Computed values

formula; symmetry; system; functional; density of states N(E) averaged over approximately EF ± 0.2 eV [states/eV per atom]
(0 1 0)-oriented Nb2Ni2GeSi surface; Pmc21; 14.2 Å thick film; HSE12; 0.446
(0 0 1)-oriented Nb11W surface; Immm; 9.8 Å thick film; DFT-HSE06; 0.813